Formula	Case	Method	Remark	Result
MoO2(acac)2 adsorbed on Mo(110) precovered with 3.4 C2H5 per nm²	1.75 nm² cell, acac: acetylacetonate	optB88-vdW//rev-vdW-DF2	the same calculation in rev-vdW-DF2 missed its lab check on clean surfaces	E<sub>ads</sub> (negative if bound) -5.18 eV
MeOH adsorbed on fluorinated α-Al2O3(0001), with 15.3 bridging F per nm²	coverage 0.73 per nm², intact	ωB97M-V//r²SCAN+rVV10	not checked against measurements	adsorption energy E<sub>ads</sub> (negative = exothermic) -0.25 eV
dicobalt hexacarbonyl tert-butylacetylene adsorbed on amorphous HfO2 with 6.7 OH per nm²	coverage 0.42 per nm², intact	rev-vdW-DF2//r²SCAN+rVV10	not checked against measurements; one small patch, and a learned potential made the glass	adsorption energy E<sub>ads</sub> (negative = exothermic) -0.93 eV
SiCl4 adsorbed on fluorinated rutile TiO2(110), with 5.2 terminal F and 5.2 bridging F per nm²	coverage 0.87 per nm², intact	r²SCAN+rVV10	not checked against measurements; depends on the slab's thickness; the surface is metastable, as it has a lower form	adsorption energy E<sub>ads</sub> (negative = exothermic) -0.38 eV
EtSH adsorbed on GaN(0001), with OH on three in four of the top Ga atoms and H2O on the rest	adsorbed without dissociation, 0.95/nm²	RPBE-D3//r²SCAN+rVV10	not checked against measurements; the slab has an unscreened polarization field; the surface is metastable, as it has a lower form	adsorption energy E<sub>ads</sub> (negative = exothermic) -0.49 eV
CF<sub>3</sub>COOH adsorbed on the α-cristobalite SiO<sub>2</sub> (101) surface (4.9 single silanols nm⁻²)	adsorbed without dissociation, 0.61/nm²	r²SCAN+rVV10	this method missed its lab check	adsorption energy E<sub>ads</sub> (negative = exothermic) -0.92 eV
Si(100)-(2×1) with one OH and one H on each dimer (OH all on the same side of the row) and adsorbed SiH<sub>2</sub>	adsorbed without dissociation, 0.85/nm²	ωB97M-V//r²SCAN+rVV10	not checked against measurements; at best metastable, as a reacted form is lower in r2SCAN+rVV10	adsorption energy E<sub>ads</sub> (negative = exothermic) -1.38 eV
Ru(EtCp)2 adsorbed on Ru(0001) precovered with 10.1 H per nm²	1.59 nm² cell	RPBE//rev-vdW-DF2	the same calculation in rev-vdW-DF2 missed its lab check on clean surfaces; the search may have missed a lower arrangement of the layer	E<sub>ads</sub> (negative if bound) 0.81 eV; change in adsorption energy relative to the clean surface (positive = weaker binding) 0.24 eV
CHCOH on Ir(211)	-	rev-vdW-DF2	this method missed its lab check	E<sub>ads</sub> (negative if bound) -4.09 eV; formation energy referenced to gas-phase CH<sub>4</sub>, H<sub>2</sub>O and H<sub>2</sub> 1.41 eV
H2O adsorbed on β-Si3N4(0001) with 6.0 OH and 6.0 NH per nm²	coverage 0.67 per nm², intact	HSE06-D3//r²SCAN+rVV10	not checked against measurements; the surface is metastable, as it has a lower form	adsorption energy E<sub>ads</sub> (negative = exothermic) -0.58 eV
adsorbed cyclo-C(CH<sub>2</sub>)CHCHCHCH on the Si-terminated (210) surface of HfSi (indexed with b < c < a)	-	RPBE//rev-vdW-DF2	the same calculation in rev-vdW-DF2 missed its lab check	E<sub>ads</sub> (negative if bound) -1.21 eV; energy of formation from CH<sub>4</sub>(g) and H<sub>2</sub>(g) 7.22 eV
atomic chlorine adsorbate on unpassivated TaC(100)	surface concentration 0.78E14 cm-2	RPBE	the same calculation in r2SCAN+rVV10 missed its lab check	adsorption energy E<sub>ads</sub> (negative = exothermic) -3.51 eV; adsorption energy relative to ½ Cl<sub>2</sub> -2.21 eV
AsH<sub>3</sub> on clean Cu(111)	adsorbed without dissociation, 1.14/nm²	rev-vdW-DF2	the same calculation in r2SCAN+rVV10 missed its lab check	adsorption energy E<sub>ads</sub> (negative = exothermic) -0.57 eV
B<sub>2</sub>H<sub>6</sub> on the hydroxylated (0001) surface of hexagonal La<sub>2</sub>O<sub>3</sub> carrying 10.0 OH groups per nm²	adsorbed without dissociation, 0.83/nm²	r²SCAN+rVV10	not checked against measurements; one of several forms of this termination; the surface is metastable, as it has a lower form; at best metastable, as a reacted form is lower in r2SCAN+rVV10	adsorption energy E<sub>ads</sub> (negative = exothermic) -0.39 eV
MoO<sub>2</sub>Br<sub>2</sub> on the Si-terminated tetragonal MoSi<sub>2</sub>(112) surface at an initial O coverage of 12.1 atoms/nm²	1.24 nm² of surface per periodic cell	rev-vdW-DF2	this method missed its lab check on clean surfaces; the surface itself rearranges; the layer rearranges into a higher form than its reference, and a lower one may exist; it may split as it lands; the layer has a lower arrangement that the search missed; may include a further rebuilding of the surface	E<sub>ads</sub> (negative if bound) -1.56 eV
O<sub>2</sub> on Al/Ir-terminated IrAl(110)	-	rev-vdW-DF2	this method missed its lab check; some starts fell apart, so it may be short-lived	E<sub>ads</sub> (negative if bound) -1.30 eV; energy of formation from H<sub>2</sub>O(g) and H<sub>2</sub>(g) 3.56 eV
atomic Cl adsorbed on Si-terminated C54-TiSi2(111) precovered with 7.3 Cl per nm²	1.36 nm² cell	r²SCAN+rVV10//rev-vdW-DF2	the same calculation in rev-vdW-DF2 missed its lab check on clean surfaces; the surface itself rearranges; an adsorbed state may be short-lived; the layer has a lower arrangement that the search missed; may include a further rebuilding of the surface	E<sub>ads</sub> (negative if bound) -3.28 eV; change in adsorption energy relative to the clean surface (positive = weaker binding) 0.03 eV
BuNH2 adsorbed on TiN(111), with a full layer of O in the places of the next N	coverage 1.08 per nm², intact	r²SCAN+rVV10	not checked against measurements; an idealized termination; a bond of the surface opens	adsorption energy E<sub>ads</sub> (negative = exothermic) -1.13 eV
RuCp2 adsorbed on bare InP(110)	coverage 0.68 per nm², intact	rev-vdW-DF2//r²SCAN+rVV10	the same calculation in r2SCAN+rVV10 missed its lab check	adsorption energy E<sub>ads</sub> (negative = exothermic) -0.64 eV
AlMe3 adsorbed on a free monolayer of WSe2	adsorbed without dissociation, 0.66/nm²	rev-vdW-DF2//r²SCAN+rVV10	not checked against measurements; counts from the monomer, though the vapour can be largely dimers	adsorption energy E<sub>ads</sub> (negative = exothermic) -0.49 eV
acetone adsorbed on bare cubic TaN(100), distorted	adsorbed without dissociation, 0.65/nm²	r²SCAN+rVV10	this method missed its lab check; the thin slab distorts; the surface is metastable, as it has a lower form	adsorption energy E<sub>ads</sub> (negative = exothermic) -2.38 eV
pyridine adsorbed on a free monolayer of MoS2	adsorbed without dissociation, 0.72/nm²	r²SCAN+rVV10	not checked against measurements	adsorption energy E<sub>ads</sub> (negative = exothermic) -0.47 eV
Ni(acac)2 adsorbed on bare NiSi(010), in the setting Pnma, whose b is the shortest axis	adsorbed without dissociation, 0.44/nm²	rev-vdW-DF2	not checked against measurements; the thin slab distorts; the surface is metastable, as it has a lower form	adsorption energy E<sub>ads</sub> (negative = exothermic) -2.93 eV
CFCOH on Rh(211)	-	rev-vdW-DF2	this method missed its lab check	E<sub>ads</sub> (negative if bound) -4.71 eV; formation energy with H<sub>2</sub>O(g), CH<sub>4</sub>(g), HF(g) and H<sub>2</sub>(g) as reference species 2.43 eV
HfF4 adsorbed on diamond(100)-(2×1), with one H on each dimer atom	coverage 0.99 per nm², intact	HSE06-D3//r²SCAN+rVV10	not checked against measurements	adsorption energy E<sub>ads</sub> (negative = exothermic) -0.36 eV
CH<sub>3</sub>CHCH<sub>2</sub> on Al/Sc-terminated Al<sub>3</sub>Sc(111)	-	RPBE//rev-vdW-DF2	the same calculation in rev-vdW-DF2 missed its lab check	E<sub>ads</sub> (negative if bound) 0.01 eV; energy of formation from CH<sub>4</sub>(g) and H<sub>2</sub>(g) 3.05 eV